Simulation summary

self-trapped holes (a peroxide at charge +2) in amorphous Ga-Zn oxide (Ga:Zn = 2:1) | HISS (remark: a learned potential made the glass; not checked against measurements, and a related check on crystals missed) | standard deviation of the (+2/0) charge transition level across sites at the top of the valence band 0.18 eV | standard deviation over sites at the valence band maximum of the transition level ε(+2/0) relative to the VBM 0.21 eV
self-trapped holes (a peroxide at charge +2) in amorphous In-Ga-Zn oxide (In:Ga:Zn = 2:3:1) | HSE06 (relaxed in HSE06) (remark: a learned potential made the glass; not checked against measurements, and a related check on crystals missed) | standard deviation of the (+2/0) charge transition level across sites at the top of the valence band 0.25 eV | standard deviation over sites at the valence band maximum of the transition level ε(+2/0) relative to the VBM 0.18 eV